Calculated properties

formula, symmetry, system, functional, remark, result
aqueous [VF(H2O)5]²⁺, -, "octahedral, triplet", B3LYP-D4/C-PCM with no outer waters, -, highest ν_harm 3806 cm^-1
NbAs, I41md, "free-standing 1.18 nm thick (001) film, 8 atomic layers, unlike faces with the top one Nb-terminated, with 8.3 F atoms/nm² adsorbed in an ordered layer on the top face, 300 K, current along the more conductive in-plane <100> axis", r²SCAN, "not checked against measurements; for the clean film: magnetic here, unlike the bulk, perhaps spuriously", ballistic conductance relative to the clean film along the same crystal direction 1.70
gas-phase dissociative electron attachment e⁻ + CoCp(CO)(PH3) → CoCp(CO)⁻ + PH3, -, -, PBE0-D3(BJ)//ωB97X-D3(BJ), not checked against measurements; the double hybrid and the other functionals disagree, reaction threshold energy from thermochemistry at 0 K 0.01 eV
an isolated pair of neutral N and Co atoms, -, "lowest electronic state found, head-on collision, by centre-of-mass energy", scalar-relativistic PBE0, not checked against measurements, distance of closest approach r0 at E = 1 eV 1.258 Å; distance of closest approach r0 at E = 3 eV 1.191 Å; distance of closest approach r0 at E = 10 eV 1.064 Å; distance of closest approach r0 at E = 30 eV 0.899 Å; distance of closest approach r0 at E = 100 eV 0.702 Å; distance of closest approach r0 at E = 300 eV 0.536 Å
zinc-blende gallium phosphide, -, "Ga interstitial, charge +1, atom: P with 5 Ga at 2.37 to 2.75 Å, 2.8 Å from the defect", HSE06 ΔSCF on r2SCAN geometries, "such values missed their lab check, which had only other elements", P 2p core-level binding energy shift from the defect-free crystal 0.40 eV
H-covered 4H-SiC(11-20), -, "reaction SiHCl(g) + H* → SiH2Cl* (insertion in a surface bond) at a surface Si atom, 1.07 nm² cell", r2SCAN+rVV10, -, "ΔE_ZPE of the intrinsic activation barrier (adsorbed state → TS) -0.01 eV; ZPE correction to the transition state energy, referenced to the separated reactants 0.04 eV; ΔZPE_ads before reaction 0.05 eV; zero-point vibrational contribution to the energy of reaction, with the separated reactants as the zero of energy and the product as the final state 0.09 eV"
TaHF₄ surface species on an Al₃Ta(110) slab with aluminum termination, -, -, rev-vdW-DF2, -, net atoms-in-molecules (AIM) charge of the adsorbate -2.24 e; adsorption-induced work function shift Δφ for a surface area of 1.4 nm² per adsorbate 0.28 eV; highest unscaled harmonic adsorbate frequency ω_max 1400 cm^-1
clean W(110) surface, -, "tetrakis(dimethylamido)molybdenum adsorbed on a full inhibitor layer of butanethiol (bound by BuSH → C4H9* + S* + ½ H2; 2.7 per nm²), less one molecule per cell,, supercell area of 1.48 nm²", transition-state theory on rev-vdW-DF2//r2SCAN+rVV10, not checked against measurements; it binds more strongly between the inhibitors; its electronic state is in doubt; rates may be too high at low temperature; with estimated vibrations, Arrhenius parameter Ea of molecular desorption at 250 °C 0.96 eV; decadic logarithm of the molecular desorption rate constant in s⁻¹ at 150 °C 7.1; decadic logarithm of the molecular desorption rate constant in s⁻¹ at 250 °C 9.4; decadic logarithm of the molecular desorption rate constant in s⁻¹ at 350 °C 10.8
amorphous HfO2 with 6.7 OH per nm², -, "reaction C3H9OSi* + H* → C3H10OSi at a full inhibitor layer of hexamethyldisilazane (bound by SiMe3(NHSiMe3) + H* → SiC3H9* + SiC3H11N; 2.5 per nm²), 1.19 nm² cell", optB88-vdW//r2SCAN+rVV10, r2SCAN+rVV10 missed its lab check on layers' densities and losses; one patch of a glass that a learned potential made, "reaction barrier 0.74 eV; energy change of reaction, with the products still adsorbed 0.72 eV; reaction energy with products at infinite separation 2.25 eV; by-product desorption energy 1.53 eV"
gas-phase reaction SiMe3(NC4H8) → SiMe3 + NC4H8, -, NC4H8: pyrrolidino, a collision-limit estimate on ωB97M-V//PBE0-D3(BJ), not checked against measurements, upper bound on log10(k∞/s⁻¹) at 200 °C -24.5; upper bound on log10(k∞/s⁻¹) at 300 °C -16.7; upper bound on log10(k∞/s⁻¹) at 400 °C -11.3
clean TiN(100), -, "reaction Ru(C6H6)(chd) → Ru(chd)* + C6H6* (and then C6H6 leaves to the gas; Ru(C6H6)(chd) = (benzene)(1,3-cyclohexadiene)ruthenium), supercell area of 1.16 nm²", RPBE//r2SCAN+rVV10, not checked against measurements, "adsorbed-product state energy with respect to the isolated reactants 0.41 eV; reaction energy to the fully separated products, referenced to the separated reactants -0.06 eV; by-product desorption energy -0.46 eV"
CH₃CNHCH₃ on Ru(101̄5), -, -, rev-vdW-DF2, -, net atoms-in-molecules (AIM) charge of the adsorbate -0.10 e; adsorption-induced work function shift Δφ for a surface area of 1.35 nm² per adsorbate -0.67 eV; highest unscaled harmonic adsorbate frequency ω_max 3197 cm^-1
gaseous TiCl, -, -, PBE0-D3(BJ), -, "central-atom-to-ligand Ti-Cl distance 2.249 Å; q(Ti) of the central atom, IAO 0.55 e; q_Bader(Ti), central atom 0.72 e"
amorphous 2:3:1 indium-gallium-zinc oxide, -, "O atom (bonded to 3 Ga; 3.09 Å from the defect) at an O vacancy (charge +2; the missing O was bonded to 1 In and 2 Ga; nearest metals In at 2.1 Å, Ga at 2.3 Å, Ga at 2.5 Å, Ga at 2.6 Å and Ga at 3.5 Å)", r²SCAN, "not checked against measurements; a learned potential made the glass; without the cell's charged background, about 0.2 eV higher per unit of positive charge; with the core hole its sign may differ", initial-state chemical shift of the O 1s binding energy from its mean in the defect-free film 0.90 eV; change in the atom's initial-state O 1s binding energy on introducing the defect 0.05 eV
(110) surface of molybdenum with a 2×1 superstructure of oxygen in threefold hollows at half-monolayer coverage, -, "Cl atom (bonded to 3 Mo of the surface) of reacted TaCl5 (split into Cl4Ta (on Mo and O) and Cl (on Mo)), surface coverage 0.89 nm⁻²", r2SCAN+rVV10, other products may be lower, closest Cl–Mo contact distance to the surface 2.48 Å; Cl-Mo bond length to surface (max) 2.59 Å; height above the topmost non-hydrogen atom of the adsorbate-free surface 0.8 Å
gaseous MoCp2Br, -, name: bromobis(cyclopentadienyl)molybdenum, ωB97M-V//ωB97X-D3(BJ), not checked against measurements; spin-contaminated, vertical IP 6.41 eV